monoclinic zirconium oxide, Sr at the Zr position (SrZr), net spin 0 μB at charge 0 and 1 μB at charge -1, in a metastable form at charge -1
functional: DD-r²SCAN
remark: one charge is never the lowest (negative U); one vibration describes it poorly; from an extrapolated curve; such values missed their lab check
Huang–Rhys factor S for relaxation in charge state 0 from the geometry of charge state -1: 41

disilicon dinitride oxide (space group #36), F at the O position (FO), net spin 0 μB at charge +1 and 1 μB at charge 0
functional: HSE
remark: one charge is never the lowest (negative U); one vibration describes it poorly; such values missed their lab check
Huang–Rhys factor S for relaxation in charge state +1 from the geometry of charge state 0: 48
effective harmonic phonon energy of the q = +1 potential energy curve in the +1/0 configuration coordinate diagram: 52 meV
effective harmonic phonon energy of the q = 0 potential energy curve in the +1/0 configuration coordinate diagram: 39 meV
emission bandwidth at 0 K for hole capture by a center of charge 0: 0.62 eV

magnesia, C at the O position (CO), net spin 2 μB at charge +2 and 3 μB at charge +1
functional: DD-r²SCAN
remark: one charge is never the lowest (negative U); one vibration describes it poorly; from an extrapolated curve; such values missed their lab check
Huang–Rhys factor S for relaxation in charge state +2 from the geometry of charge state +1: 24

4H-carborundum, Mg-F pair (Mg_Si–F_i), on the hexagonal site of Si, net spin 0 μB at charge -1 and 1 μB at charge -2, in a metastable form at charge -1
functional: HSE
remark: a lower electronic state was found; one charge is never the lowest (negative U); one vibration describes it poorly; from an extrapolated curve; such values missed their lab check
Huang–Rhys factor S for relaxation in charge state -2 from the geometry of charge state -1: 130

α-quartz silicon dioxide (space group #154), Zr-H pair (Zr_Si–H_i), net spin 1 μB at charge 0 and 0 μB at charge -1, in a metastable form at charge 0
functional: DD-r²SCAN
remark: one charge is never the lowest (negative U); one vibration describes it poorly; such values missed their lab check
Huang–Rhys factor S for relaxation in charge state 0 from the geometry of charge state -1: 70
effective harmonic phonon energy of the q = 0 potential energy curve in the 0/-1 configuration coordinate diagram: 30 meV
Huang–Rhys factor S for relaxation in charge state -1 from the geometry of charge state 0: 51
effective harmonic phonon energy of the q = -1 potential energy curve in the 0/-1 configuration coordinate diagram: 60 meV
PL FWHM (0 K, electron capture, initial charge 0): 0.62 eV
emission bandwidth at 0 K for hole capture by a center of charge -1: 0.72 eV

gallium(III) nitride, Be-Ca pair (BeGa–CaGa), net spin 0 μB at charge 0 and 1 μB at charge -1
functional: r²SCAN
remark: one vibration describes it poorly; from an extrapolated curve; such values missed their lab check
Huang–Rhys factor S for relaxation in charge state 0 from the geometry of charge state -1: 14
Huang–Rhys factor S for relaxation in charge state -1 from the geometry of charge state 0: 56

β-trisilicon tetranitride, Mg-Si pair (MgSi–SiN), on the N site with 3 Si neighbours at a mean 1.74 Å, net spin 0 μB at charge +3 and 1 μB at charge +2
functional: r²SCAN
remark: it has rearranged away from the named sites; one vibration describes it poorly; such values missed their lab check
Huang–Rhys factor S for relaxation in charge state +3 from the geometry of charge state +2: 36
effective harmonic phonon energy of the q = +3 potential energy curve in the +3/+2 configuration coordinate diagram: 21 meV
Huang–Rhys factor S for relaxation in charge state +2 from the geometry of charge state +3: 36
effective harmonic phonon energy of the q = +2 potential energy curve in the +3/+2 configuration coordinate diagram: 24 meV
PL FWHM (0 K, electron capture, initial charge +3): 0.44 eV
emission bandwidth at 0 K for hole capture by a center of charge +2: 0.44 eV

polar orthorhombic hafnium dioxide (space group #29), Mg at the Hf position (MgHf), net spin 0 μB at charge 0 and 1 μB at charge -1
functional: r²SCAN
remark: one charge is never the lowest (negative U); one vibration describes it poorly; from an extrapolated curve; such values missed their lab check
Huang–Rhys factor S for relaxation in charge state 0 from the geometry of charge state -1: 28

ZnTe (space group F-43m), Cl on Te's site, net spin 1 μB at charge 0 and 0 μB at charge -1
functional: r²SCAN
remark: one charge is never the lowest (negative U); one vibration describes it poorly; from an extrapolated curve; such values missed their lab check
Huang–Rhys factor S for relaxation in charge state -1 from the geometry of charge state 0: 73